gaseous nPrCHO, name: butanal by binary-encounter-Bethe (BEB) theory on G0W0 levels//ωB97X-D3(BJ) (remark: not checked against measurements) => electron-impact ionization rate constant (Maxwellian EEDF, Te = 2 eV) 1.6e-16 m³/s, electron-impact ionization rate constant (Maxwellian EEDF, Te = 3 eV) 1.6e-15 m³/s, electron-impact ionization rate constant (Maxwellian EEDF, Te = 5 eV) 1.3e-14 m³/s, electron-impact ionization rate constant (Maxwellian EEDF, Te = 10 eV) 7.5e-14 m³/s
gaseous Mo(C2H4)(CO)2, name: dicarbonyl(ethylene)molybdenum by binary-encounter-Bethe (BEB) theory on G0W0 levels//ωB97X-D3(BJ) (remark: not checked against measurements) => electron-impact ionization rate constant (Maxwellian EEDF, Te = 2 eV) 1.4e-15 m³/s, electron-impact ionization rate constant (Maxwellian EEDF, Te = 3 eV) 7.6e-15 m³/s, electron-impact ionization rate constant (Maxwellian EEDF, Te = 5 eV) 3.6e-14 m³/s, electron-impact ionization rate constant (Maxwellian EEDF, Te = 10 eV) 1.5e-13 m³/s
gaseous VCl3(SMe), name: trichloro(methanethiolato)vanadium by binary-encounter-Bethe (BEB) theory on G0W0 levels//ωB97X-D3(BJ) (remark: not checked against measurements) => electron-impact ionization rate constant (Maxwellian EEDF, Te = 2 eV) 4.4e-16 m³/s, electron-impact ionization rate constant (Maxwellian EEDF, Te = 3 eV) 4e-15 m³/s, electron-impact ionization rate constant (Maxwellian EEDF, Te = 5 eV) 2.8e-14 m³/s, electron-impact ionization rate constant (Maxwellian EEDF, Te = 10 eV) 1.5e-13 m³/s
gaseous WS3, name: tungsten trisulfide by binary-encounter-Bethe (BEB) theory on G0W0 levels//ωB97X-D3(BJ) (remark: not checked against measurements) => electron-impact ionization rate constant (Maxwellian EEDF, Te = 2 eV) 8.7e-16 m³/s, electron-impact ionization rate constant (Maxwellian EEDF, Te = 3 eV) 6.3e-15 m³/s, electron-impact ionization rate constant (Maxwellian EEDF, Te = 5 eV) 3.5e-14 m³/s, electron-impact ionization rate constant (Maxwellian EEDF, Te = 10 eV) 1.5e-13 m³/s
gaseous LaCp, name: (cyclopentadienyl)lanthanum by binary-encounter-Bethe (BEB) theory on G0W0 levels//ωB97X-D3(BJ) (remark: not checked against measurements; a ground state's spin is unsure; spin-contaminated) => electron-impact ionization rate constant (Maxwellian EEDF, Te = 2 eV) 8.3e-15 m³/s, electron-impact ionization rate constant (Maxwellian EEDF, Te = 3 eV) 2.7e-14 m³/s, electron-impact ionization rate constant (Maxwellian EEDF, Te = 5 eV) 8.1e-14 m³/s, electron-impact ionization rate constant (Maxwellian EEDF, Te = 10 eV) 2.4e-13 m³/s
gaseous BMe3(NCMe), name: (acetonitrile)trimethylboron by binary-encounter-Bethe (BEB) theory on G0W0 levels//ωB97X-D3(BJ) (remark: not checked against measurements) => electron-impact ionization rate constant (Maxwellian EEDF, Te = 2 eV) 4.7e-16 m³/s, electron-impact ionization rate constant (Maxwellian EEDF, Te = 3 eV) 3.9e-15 m³/s, electron-impact ionization rate constant (Maxwellian EEDF, Te = 5 eV) 2.6e-14 m³/s, electron-impact ionization rate constant (Maxwellian EEDF, Te = 10 eV) 1.4e-13 m³/s
gaseous ZnEtCl, name: chloro(ethyl)zinc by binary-encounter-Bethe (BEB) theory on G0W0 levels//ωB97X-D3(BJ) (remark: not checked against measurements) => electron-impact ionization rate constant (Maxwellian EEDF, Te = 2 eV) 2.5e-16 m³/s, electron-impact ionization rate constant (Maxwellian EEDF, Te = 3 eV) 2.3e-15 m³/s, electron-impact ionization rate constant (Maxwellian EEDF, Te = 5 eV) 1.6e-14 m³/s, electron-impact ionization rate constant (Maxwellian EEDF, Te = 10 eV) 8.4e-14 m³/s
gaseous Ga(NCO), name: (isocyanato)gallium by binary-encounter-Bethe (BEB) theory on G0W0 levels//ωB97X-D3(BJ) (remark: not checked against measurements) => electron-impact ionization rate constant (Maxwellian EEDF, Te = 2 eV) 2.1e-16 m³/s, electron-impact ionization rate constant (Maxwellian EEDF, Te = 3 eV) 1.7e-15 m³/s, electron-impact ionization rate constant (Maxwellian EEDF, Te = 5 eV) 1.1e-14 m³/s, electron-impact ionization rate constant (Maxwellian EEDF, Te = 10 eV) 5.4e-14 m³/s
gaseous GeHMe2, name: hydridodimethylgermanium by binary-encounter-Bethe (BEB) theory on G0W0 levels//ωB97X-D3(BJ) (remark: not checked against measurements) => electron-impact ionization rate constant (Maxwellian EEDF, Te = 2 eV) 5.2e-16 m³/s, electron-impact ionization rate constant (Maxwellian EEDF, Te = 3 eV) 3.3e-15 m³/s, electron-impact ionization rate constant (Maxwellian EEDF, Te = 5 eV) 1.8e-14 m³/s, electron-impact ionization rate constant (Maxwellian EEDF, Te = 10 eV) 8.6e-14 m³/s